First-principles data

Formula  Case  Functional  Remark  Average energy of the lowest Nb d-like level in the conduction band referenced to the VBM [eV]  Bottom edge of the lowest conduction-band Nb d level, measured from the VBM [eV]  top of the lowest Nb d-state band in the conduction band, VBM-referenced [eV]  Filling of the lowest Nb d level in the conduction band [%]  Nb character of the lowest Nb d-derived conduction-band level [%]
Ga-site-doped InGaZnO₄ (R3m, Nb/(Nb + Ga) = 4 at.%, N_Nb = 4.9×10²⁰ cm⁻³)  crystalline, Ga and Zn in distinct layers, ordered neutral dopants, lattice constants fixed at pristine r2SCAN values, dopant site symmetry m, SOC neglected  LAK on r2SCAN geometries  not checked against measurements  3.23  3.17  3.28  2  67